Simulation summary

[RPBE//r2SCAN+rVV10] disordered RuO₂ adlayer on Ru(0001) with surface OH coverage of 3.8 per nm² (model of native RuOx on Ru), full inhibitor layer of aniline (bound by aniline + OH* → C6H6N* + H2O), 1.57 nm² supercell, coverage of 3.8 molecules/nm² (remark: r2SCAN+rVV10 missed its lab check on layers' densities and losses; its electronic state is in doubt; one patch of a glass that a learned potential made; sensitive to the site; the layer with a gap isn't in its best packing): reaction energy for re-adsorption of the most weakly bound molecule = 0.52 eV
[optB88-vdW//r2SCAN+rVV10] amorphous SiO₂ after drying, with exposed, strained Si and a free OH coverage of 1.4 per nm², full inhibitor layer of aniline (bound by aniline → C6H6N* + H*, opening a bond of the surface), 1.45 nm² supercell, coverage of 1.4 molecules/nm² (remark: r2SCAN+rVV10 missed its lab check on layers' densities and losses; one more molecule would fit; one patch of a glass that a learned potential made; sensitive to the site; the layer with a gap isn't in its best packing; the slab has a lower form): reaction energy for re-adsorption of the most weakly bound molecule = -2.94 eV